{"formula": "Si(110) bearing one H per top Si atom, following adsorption of 3.2 HCl per nm²", "case": "cell area 1.25 nm²", "xc": "r2SCAN+rVV10", "remark": "a rebuilt layer, which a real surface needn't reach", "mean Bader charge before the modification (surface Si bonded to 1 H of the added atoms) [e]": 0.33, "mean length of the intact back bonds to Si before the modification (surface Si bonded to 1 H of the added atoms) [Å]": 2.350, "mean length of the intact back bonds to Si after the modification (surface Si bonded to 1 H of the added atoms) [Å]": 2.343}
{"formula": "P_Al at the Σ5 (210)[001] STGB in L1₂ Al3Sc", "case": "solute concentration at the boundary of 1 atom/1.12 nm²", "xc": "PBEsol", "remark": "not checked against measurements", "segregation energy from a substitutional site in bulk Al3Sc (negative if bound) (most stable site) [eV]": -0.88}
{"formula": "a-InGaZnO4 model prepared by cooling at 270 K/ps", "case": "Ga atom (bonded to 4 O; 3.69 Å from the defect) at interstitial H (charge -1; as a hydroxyl; nearest metals Ga at 2.3 Å, Ga at 2.6 Å, In at 2.9 Å, Ga at 2.9 Å and Zn at 3.0 Å)", "xc": "HSE06 on r2SCAN geometries", "remark": "such values missed their lab check; a learned potential made the glass; metals trap two of the electrons, and in HSE06 such forms are almost never as stable as charge +1; includes a lasting rearrangement of the glass", "quadrupole coupling C_Q of ⁷¹Ga [MHz]": 16.8}
{"formula": "Zr5Sn3", "sg": "P63/mcm", "case": "r2SCAN structure", "xc": "LAK", "product ρλ of resistivity and mean free path (constant mean free path, along a) [×10⁻¹⁶ Ω m²]": 37.9, "product ρλ of resistivity and mean free path (constant mean free path, along c) [×10⁻¹⁶ Ω m²]": 21.1, "product ρλ of resistivity and mean free path (constant mean free path, from the conductivity's mean over directions) [×10⁻¹⁶ Ω m²]": 29.9}